Calculated properties

Task: estimate the LDA result for Ca4Pd3Sb8 in P-4m2.
Answer: electronic DOS in a window of about ±0.4 eV centered on the Fermi energy 0.617 states/eV per atom

Task: estimate the r2SCAN result for Ta5WCN5 in Pm.
Answer: electronic DOS in a window of about ±0.4 eV centered on the Fermi energy 0.143 states/eV per atom

Q: What does rev-vdW-DF2 give for ordered Hf0.8Zr0.2Se1.6Te0.4 in P3m1?
A: The electronic DOS in a window of about ±0.4 eV centered on the Fermi energy is 0.200 states/eV per atom.

Q: What does PBEsol+D3(BJ) give for a zinc substitutional on aluminum in InGaAlSb3 in Amm2 (1 in every 4 substituted)?
A: The electronic DOS in a window of about ±0.4 eV centered on the Fermi energy is 0.372 states/eV per atom.

Task: estimate the HSE12s result for Ti3Ni4 in R-3.
Answer: electronic DOS in a window of about ±0.4 eV centered on the Fermi energy 0.521 states/eV per atom

Task: estimate the r2SCAN+D3(BJ) result for HfZr2S2Te4 in Cm.
Answer: electronic DOS in a window of about ±0.4 eV centered on the Fermi energy 0.211 states/eV per atom

Task: estimate the LDA result for a neutral copper-on-indium antisite (4-fold site) in Cu3In7 in Im-3m (periodic cell with 40 atoms).
Answer: electronic DOS in a window of about ±0.4 eV centered on the Fermi energy 0.387 states/eV per atom

Q: What does HSE12s give for Ti4Ru5Al in P4/mmm?
A: The electronic DOS in a window of about ±0.4 eV centered on the Fermi energy is 0.198 states/eV per atom, the VRH shear modulus G is 134.8 GPa, the Young's modulus (Voigt–Reuss–Hill average) is 342.5 GPa, the second-order elastic constant C11 is 491.1 GPa, the second-order elastic constant C12 is 130.1 GPa and the second-order elastic constant C13 is 128.3 GPa.